Relaxed structures from a DFT study of interstitial Ar in GaAl3P4 (P-43m)

They can include metastable forms and reference structures, such as a clean host or a free molecule. Learned potentials proposed many of the starting structures, and made any amorphous part.

A periodic cell (Al18ArGa6P24), relaxed in DD-RSH-CAM with forces of up to 0.15 eV/Å left:
49
Lattice="-5.4726 -5.4726 5.4726 -5.4726 5.4726 5.4726 -5.4726 0 -10.9453" pbc="T T T"
P -6.863 1.378 -6.862
Al -8.295 -2.658 -5.56
Ga -5.482 0.049 -5.477
Al -8.219 2.713 -5.479
P -9.676 -4.123 -4.123
P -6.837 -1.275 -4.107
P -9.584 1.379 -4.104
Al -10.995 -2.754 -2.777
Al -8.189 0.05 -2.751
Al -2.722 0.012 -2.755
Al -10.967 2.729 -2.765
Al -5.385 -2.661 -2.65
Al -5.466 2.714 -2.731
P -9.477 -1.476 -1.477
P -12.321 1.35 -1.455
P -15.045 -1.367 -1.364
P -6.831 1.377 -1.357
P -6.828 -4.123 -1.271
P -4.045 -1.312 -1.313
P -9.632 4.029 -1.303
Ga -10.817 -0.139 -0.126
Al -8.18 -2.752 0.04
Ga -5.476 0.02 0.029
Ga -0.049 -0.011 -0.027
Al -8.17 2.725 0.03
P -9.569 -4.097 1.376
P -12.312 -1.459 1.364
P -6.838 -1.363 1.384
P -1.387 -1.374 1.364
P -9.485 1.347 1.378
Ar -12.33 1.386 1.386
P -4.099 1.397 1.372
P -6.827 4.087 1.402
Al -5.483 -2.744 2.717
Al -2.735 0.019 2.707
Al -13.77 -0.097 2.821
Al -8.179 -0.005 2.761
Al -5.463 2.732 2.762
P -4.157 -1.311 4.04
P -6.854 -4.093 4.077
P -9.583 -1.366 4.096
P -6.844 1.379 4.121
Al -8.221 -2.736 5.446
Ga -10.932 -0.018 5.518
Ga -5.492 0.013 5.489
Al -8.207 2.723 5.494
P -6.868 -1.377 6.818
P -9.571 1.365 6.855
Al -8.218 -0.016 8.184

A periodic cell (Al18ArGa6P24, charge +4), relaxed in DD-RSH-CAM:
49
Lattice="-5.4726 -5.4726 5.4726 -5.4726 5.4726 5.4726 -5.4726 0 -10.9453" pbc="T T T"
P -6.916 -1.44 -9.47
Al -8.138 0.151 -8.263
P -9.526 -1.056 -6.857
P -6.683 1.35 -6.913
Al -8.301 -2.577 -5.583
Al -8.084 2.683 -5.643
Ga -5.422 0.054 -5.377
Ga -10.779 5.027 -5.283
P -10.373 -3.712 -4.906
P -6.861 -1.38 -4.06
P -9.524 1.515 -4.054
Al -11.094 -2.571 -2.831
Ar -8.201 -4.336 -2.742
Al -8.209 0.014 -2.738
Al -8.211 3.224 -2.737
Al -5.328 -2.57 -2.64
Al -2.442 0.155 -2.613
Al -11.114 2.644 -2.607
P -9.557 -1.381 -1.418
P -3.985 -1.087 -1.406
P -12.57 1.335 -1.37
P -6.899 1.517 -1.418
P -9.735 3.948 -1.227
P -6.048 -3.714 -0.564
Ga -10.996 0.051 -0.099
Ga -5.402 0.156 0.005
Al -8.12 -2.576 0.109
Al -8.342 2.679 0.171
P -12.161 -1.522 1.226
P -4.031 1.491 1.341
P -9.326 -4.133 1.369
P -6.893 -1.057 1.382
P -9.741 1.348 1.444
P -6.88 4.038 1.465
Al -10.782 -2.825 2.607
Al -5.474 -2.318 2.737
Al -5.476 2.67 2.737
Al -8.281 0.15 2.788
P -9.503 -1.44 3.997
P -4.071 4.041 4.004
P -6.92 1.491 4.132
P -6.496 -3.725 4.356
Ga -11.116 -0.448 5.28
Al -8.249 2.909 5.413
Al -8.173 -2.565 5.533
Ga -5.545 0.156 5.463
P -9.927 1.751 6.591
P -6.959 -1.088 6.877
Al -8.505 0.155 8.08

A periodic cell (Al18ArGa6P24, charge +3, net moment 1 μB), relaxed in DD-RSH-CAM:
49
Lattice="-5.4726 -5.4726 5.4726 -5.4726 5.4726 5.4726 -5.4726 0 -10.9453" pbc="T T T"
P -6.819 -1.275 -9.571
P -6.804 1.379 -6.93
P -9.533 -1.172 -6.823
Al -8.167 2.751 -5.661
Al -8.183 -2.592 -5.515
Ga -5.508 0.074 -5.461
P -9.894 -3.718 -4.418
P -9.539 1.51 -4.085
P -6.802 -1.364 -4.029
Al -8.22 0.015 -2.761
Al -2.638 0.154 -2.809
Al -8.26 3.226 -2.762
Al -11.005 -2.565 -2.712
Al -11.138 2.702 -2.714
Al -5.316 -2.592 -2.589
Ar -7.991 -4.461 -2.368
P -12.539 1.352 -1.453
P -6.911 1.517 -1.45
P -4.014 -1.082 -1.409
P -9.519 -1.325 -1.338
P -9.785 3.913 -1.229
P -5.956 -3.715 -0.467
Ga -11.005 0.1 -0.097
Ga -5.425 0.159 0.017
Al -8.366 2.645 0.139
Al -8.07 -2.56 0.153
P -9.456 -4.099 1.233
P -12.217 -1.473 1.212
P -6.849 -1.073 1.449
P -4.07 1.499 1.359
P -6.939 4.003 1.425
P -9.736 1.339 1.475
Al -10.817 -2.787 2.574
Al -2.732 0.093 2.668
Al -5.494 -2.459 2.79
Al -8.273 0.136 2.821
Al -5.491 2.726 2.759
P -6.773 -3.99 4.029
P -9.497 -1.472 4.014
P -6.909 1.494 4.153
Ga -11.099 -0.47 5.309
Ga -5.495 -5.445 5.399
Ga -5.54 0.099 5.449
Al -8.185 2.988 5.423
Al -8.125 -2.714 5.461
P -9.813 1.762 6.618
P -6.909 -1.221 6.836
Al -8.453 0.075 8.032
P -9.616 -1.322 9.508

A periodic cell (Al18ArGa6P24, charge +1, net moment 1 μB), relaxed in HSE06:
49
Lattice="-5.4726 -5.4726 5.4726 -5.4726 5.4726 5.4726 -5.4726 0 -10.9453" pbc="T T T"
P -6.86 1.334 -6.86
Al -8.233 -2.781 -5.497
Ga -5.497 -0.023 -5.475
Al -8.368 2.565 -5.516
Ga -10.951 -0.095 -5.428
P -9.583 -4.174 -4.162
P -6.83 -1.405 -4.094
P -9.635 1.261 -4.071
P -4.125 1.341 -4.121
P -12.295 4.099 -4.08
Al -10.965 -2.849 -2.828
Al -10.959 2.678 -2.754
Al -5.499 2.689 -2.777
Al -8.203 -0.016 -2.737
Al -2.725 0.025 -2.74
Al -5.408 -2.504 -2.509
P -12.51 1.298 -1.585
P -9.589 -1.473 -1.459
P -6.861 -4.076 -1.425
P -9.606 4.054 -1.358
P -6.863 1.368 -1.347
P -4.057 -1.184 -1.199
Ga -11.592 -0.664 -0.643
Al -8.24 -2.771 0.009
Al -8.094 2.858 0.002
Ga -5.507 0.085 0.107
Ar -11.045 1.065 0.995
P -12.51 -1.583 1.33
P -6.884 -1.367 1.365
P -4.12 1.415 1.425
P -6.756 4.211 1.361
P -8.867 2.017 2.045
Al -5.49 -2.729 2.718
Al -13.731 -0.041 2.714
Al -2.755 -0.019 2.723
Al -5.513 2.747 2.755
Al -8.114 -0.032 2.858
P -6.847 -4.087 4.091
P -9.629 -1.376 4.059
P -4.102 -1.393 4.095
P -4.132 4.079 4.092
P -6.773 1.353 4.205
Al -8.266 -2.762 5.436
Ga -10.941 0.07 5.401
Ga -5.503 5.444 5.434
Al -8.178 2.767 5.489
P -6.898 -1.44 6.826
P -9.624 1.426 6.751
Al -8.382 -0.054 8.039

A periodic cell (Al18ArGa6P24, charge +1, net moment 1 μB), relaxed in DD-RSH-CAM:
49
Lattice="-5.4726 -5.4726 5.4726 -5.4726 5.4726 5.4726 -5.4726 0 -10.9453" pbc="T T T"
P -6.862 1.34 -6.862
Al -8.232 -2.78 -5.496
Ga -5.496 -0.024 -5.475
Al -8.367 2.566 -5.512
Ga -10.952 -0.095 -5.43
P -9.578 -4.171 -4.159
P -6.833 -1.408 -4.091
P -9.633 1.263 -4.069
P -4.121 1.344 -4.118
P -12.298 4.096 -4.076
Al -10.96 -2.847 -2.826
Al -10.958 2.678 -2.753
Al -5.498 2.689 -2.777
Al -8.203 -0.015 -2.737
Al -2.725 0.023 -2.741
Al -5.408 -2.507 -2.511
P -12.512 1.305 -1.587
P -9.584 -1.472 -1.459
P -6.864 -4.072 -1.428
P -6.864 1.37 -1.352
P -9.603 4.051 -1.362
P -4.053 -1.188 -1.203
Ga -11.597 -0.665 -0.645
Al -8.24 -2.77 0.009
Al -8.096 2.855 0
Ga -5.507 0.085 0.106
Ar -11.051 1.063 0.993
P -12.512 -1.585 1.337
P -6.886 -1.372 1.368
P -4.115 1.417 1.429
P -6.759 4.205 1.365
P -8.869 2.015 2.042
Al -5.489 -2.728 2.719
Al -13.73 -0.04 2.715
Al -2.753 -0.018 2.724
Al -5.51 2.747 2.756
Al -8.117 -0.034 2.854
P -6.851 -4.083 4.087
P -9.624 -1.381 4.057
P -4.098 -1.395 4.091
P -4.127 4.077 4.09
P -6.779 1.357 4.198
Al -8.264 -2.762 5.438
Ga -10.942 0.068 5.4
Ga -5.504 5.445 5.435
Al -8.177 2.767 5.489
P -6.901 -1.442 6.832
P -9.623 1.429 6.753
Al -8.382 -0.051 8.039
